N12 run on trigonal Cs3Bi2Br9, substitutional sulfur impurity at the bromine site (S_Br) (next to 2 Bi), 1/18 substitution finished: net spin moment of the cell = 1 μB, largest spin moment on one atom = 0.203 μB
SCAN+rVV10 run on Mg6S5Se in C2/m, As substituting for Se, 1 in 6 finished: net spin moment of the cell = 1.001 μB, largest spin moment on one atom = 0.307 μB
PBEsol run on trigonal AgAlS2 in P3m1, substitutional antimony impurity at the silver site (Sb_Ag), 1/9 substitution (remark: doubtful: the moment doesn't fit the electron count, so bands are partly filled on this k-mesh) finished: net spin moment of the cell = 1.34 μB, largest spin moment on one atom = 0.219 μB
r²SCAN run on SrCaCu2F8 in I-4, neutral Cu interstitial, 24-atom cell finished: net spin moment of the cell = 3 μB, largest spin moment on one atom = 0.688 μB
r2SCAN+rVV10 run on chalcopyrite-type CuPN2, substitutional tellurium impurity at the copper site (Te_Cu), 1/8 substitution finished: net spin moment of the cell = 1 μB, largest spin moment on one atom = 0.184 μB
PBEsol run on orthorhombic SmSeO3Cl in Pnma, substitutional yttrium impurity at the samarium site (Y_Sm), 1/4 substitution finished: net spin moment of the cell = 15 μB, largest spin moment on one atom = 4.922 μB
r²SCAN run on trigonal InAl2As2Sb in P3m1, substitutional zinc impurity at the indium site (Zn_In) (next to 1 As and 3 Sb), 1/8 substitution (remark: doubtful: the moment doesn't fit the electron count, so bands are partly filled on this k-mesh) finished: net spin moment of the cell = 0.556 μB, largest spin moment on one atom = 0.046 μB
PBEsol run on tetragonal CsLiI2 in P4/nmm, neutral native iodine interstitial (I_i), supercell of 64 atoms finished: net spin moment of the cell = 1 μB, largest spin moment on one atom = 0.415 μB
r2SCAN-L run on Ce2SeF4 in R-3m, Cl substituting for F (6-fold site), 25% Cl finished: net spin moment of the cell = 2 μB, largest spin moment on one atom = 0.989 μB
r²SCAN run on tetragonal Ti3Cu2Al in P4/mmm, substitutional cobalt impurity at the copper site (Co_Cu), 1/8 substitution (remark: doubtful) finished: net spin moment of the cell = 1.76 μB
DD-RSH-CAM run on monoclinic In3GaAl4P8 in Pm, neutral missing phosphorus atom (V_P) (site 2 of 8), supercell of 32 atoms (remark: doubtful) finished: net spin moment of the cell = 0.500 μB, largest spin moment on one atom = 0.075 μB
PBEsol run on orthorhombic La2Cu3MnGe4 in C222, substitutional indium impurity at the germanium site (In_Ge) (site 1 of 3), 1/12 substitution (remark: doubtful) finished: net spin moment of the cell = 11.3 μB
r²SCAN run on rhombohedral perovskite LaGaO3, substitutional ruthenium impurity at the gallium site (Ru_Ga), 1/8 substitution finished: net spin moment of the cell = 1 μB, largest spin moment on one atom = 0.669 μB
MS-PBEl run on monoclinic B8PAs6Sb in Cm, neutral missing arsenic atom (V_As) (site 4 of 6), supercell of 32 atoms finished: net spin moment of the cell = 1 μB, largest spin moment on one atom = 0.181 μB
PBEsol run on scheelite-type LuPO4, neutral missing lutetium atom (V_Lu), supercell of 24 atoms finished: net spin moment of the cell = 3 μB, largest spin moment on one atom = 0.292 μB
vdW-DF run on perovskite SrSnO3 in Pnma, substitutional bismuth impurity at the tin site (Bi_Sn), 1/8 substitution finished: net spin moment of the cell = 0.926 μB, largest spin moment on one atom = 0.148 μB
PBEsol run on trigonal NbGaF6 in P312, substitutional molybdenum impurity at the niobium site (Mo_Nb), 1/6 substitution finished: net spin moment of the cell = 1 μB
r²SCAN run on triclinic CuPtF6 in P-1, substitutional chromium impurity at the platinum site (Cr_Pt), 1/6 substitution finished: net spin moment of the cell = 8 μB, largest spin moment on one atom = 1.734 μB
EV93 run on rhombohedral PtNi3O6 in R3, neutral platinum antisite on the nickel site (Pt_Ni) (site 1 of 3), supercell of 40 atoms finished: net spin moment of the cell = 0.004 μB, largest spin moment on one atom = 1.446 μB
r2SCAN+D3(BJ) run on rutile SnO2 in P42/mnm, Na substituting for Sn, 12.5% Na finished: net spin moment of the cell = 3 μB, largest spin moment on one atom = 0.514 μB
PBEsol run on monoclinic In2Ga3PSb4 in Cm, neutral missing antimony atom (V_Sb) (next to 3 Ga and 1 In), supercell of 30 atoms (remark: doubtful: the moment doesn't fit the electron count, so bands are partly filled on this k-mesh) finished: net spin moment of the cell = 0.555 μB, largest spin moment on one atom = 0.064 μB
PBEsol run on monoclinic LiSc2RuO6 in P2_1/c, neutral lithium antisite on the ruthenium site (Li_Ru), supercell of 40 atoms (remark: not the ground state) finished: net spin moment of the cell = 5 μB, largest spin moment on one atom = 1.003 μB
r²SCAN run on tetragonal Hg4STe3 in P-4m2, substitutional antimony impurity at the tellurium site (Sb_Te) (site 2 of 2), 8.33% Sb substitution (remark: doubtful: the moment doesn't fit the electron count, so bands are partly filled on this k-mesh) finished: net spin moment of the cell = 0.753 μB, largest spin moment on one atom = 0.129 μB
r2SCAN+D3(BJ) run on monoclinic MgTiTa2O8 in C2, substitutional aluminum impurity at the titanium site (Al_Ti), 1/4 substitution finished: net spin moment of the cell = 1 μB, largest spin moment on one atom = 0.195 μB
r2SCAN+D3(BJ) run on zinc-blende MgSe, substitutional titanium impurity at the magnesium site (Ti_Mg), 1/27 substitution finished: net spin moment of the cell = 2 μB, largest spin moment on one atom = 1.631 μB
PBEsol run on monoclinic K2H2VOF5 in C2/c, neutral missing oxygen atom (Va_O), supercell of 44 atoms finished: net spin moment of the cell = 8 μB, largest spin moment on one atom = 1.626 μB
LDA run on Al2PN in Cm, Zn substituting for Al (site 2 of 4), 5.56% Zn (remark: doubtful) finished: net spin moment of the cell = 0.146 μB, largest spin moment on one atom = 0.035 μB
MS-PBEl run on hexagonal BaNiO3 in P6_3mc, substitutional selenium impurity at the nickel site (Se_Ni), 1/6 substitution finished: net spin moment of the cell = 2 μB, largest spin moment on one atom = 1.550 μB
N12 run on triclinic MnVP2O8F2 in P-1, neutral missing fluorine atom (Va_F), supercell of 28 atoms finished: net spin moment of the cell = 9.001 μB, largest spin moment on one atom = 3.515 μB
MS1 run on thortveitite-type Sc2Ge2O7, substitutional vanadium impurity at the germanium site, 25% V substitution finished: net spin moment of the cell = 1 μB, largest spin moment on one atom = 0.951 μB
LDA run on tetragonal K5PdO2Br in P4/mmm, neutral bromine antisite on the palladium site (Br_Pd), supercell of 36 atoms (remark: doubtful) finished: net spin moment of the cell = 0.000 μB, largest spin moment on one atom = 0.000 μB
r²SCAN run on orthorhombic InAl5P6 in C222, neutral missing phosphorus atom (V_P) (next to 3 Al and 1 In), supercell of 24 atoms finished: net spin moment of the cell = 0.997 μB, largest spin moment on one atom = 0.079 μB